Simulation summary

| Formula | Case | Functional | Remark | a_iso(⁹¹Zr) [MHz] |
|---|---|---|---|---|
| baddeleyite (ZrO2) | defect pair of a carbon-on-oxygen substitution and a titanium-on-zirconium substitution, charge -1, spin 1/2, on the O site with 4 Zr at a mean 2.21 Å, about C1 symmetry, nucleus: Zr with 6 O at 2.04 to 2.30 Å and 1 C at 2.35 Å, 2.35 Å from the atom with the most spin | PBEsol on HSE06 geometries | hardly checked against measurements for such a metal; this charge is never the stable one; the isotropic part is numerically unsure by about 3 MHz; the isotropic part lacks core polarization | -59.1 |